{"formula": "decomposition of the HCl adsorbate to Cl and H adatoms on iridium (111)", "xc": "r2SCAN+rVV10//rev-vdW-DF2", "remark": "the same calculation in rev-vdW-DF2 missed its lab check", "activation energy (E_a) relative to the adsorbed reactant state [eV]": 0.02, "transition-state level on the energy profile, with the gas-phase reactant as zero [eV]": -0.37}
{"formula": "*Ta(CH₃)₃Cl + *Al(CH₃)₂Cl₂ → *Ta(CH₃)₄Cl + *Al(CH₃)Cl₂ on Al-terminated Al₃Ta(110)", "xc": "harmonic transition-state theory on optB88-vdW//rev-vdW-DF2", "remark": "the same calculation in rev-vdW-DF2 missed its lab check on barriers; the saddle is only one stage's, and another may be higher; DFT didn't follow the whole path", "200 °C forward rate constant per site at unit coverages, log10(k/s⁻¹)": -9.6, "300 °C forward rate constant per site at unit coverages, log10(k/s⁻¹)": -6.0, "400 °C forward rate constant per site at unit coverages, log10(k/s⁻¹)": -3.4, "log10 of the site-normalized backward rate constant in s⁻¹ at unit coverages, 300 °C": 1.1}
{"formula": "gaseous Ir(iPr-amd)(chd)", "case": "chd: 1,3-cyclohexadiene, iPr-amd: N,N'-diisopropylacetamidinato", "xc": "PBE0-D3(BJ)", "total dipole moment [D]": 2.20, "HOMO level [eV]": -5.12, "calculated energy difference between the LUMO and the HOMO [eV]": 4.31, "zero-point vibrational energy [kJ/mol]": 970.5, "S⦵(298 K) [J/(mol K)]": 602, "harmonic IR peak position of the most intense band [cm⁻¹]": 1554}
{"formula": "individual Ir atom on a free-standing 1H-TaS₂ membrane with a single-atom Ta vacancy", "xc": "r2SCAN+rVV10 on rev-vdW-DF2 geometries", "remark": "this method missed its lab check; noisy, as this method makes the sheet falsely magnetic", "E_bind at the most favourable binding site, free-atom reference, positive when bound [eV]": 11.75, "energy at the top of the pass-through barrier, relative to the atom far from the sheet [eV]": -7.03, "energy at the most stable site relative to an adatom on the pristine sheet [eV]": -6.61, "energy difference between the penetration transition state and an adatom on the pristine sheet, positive if the transition state is higher [eV]": -1.89}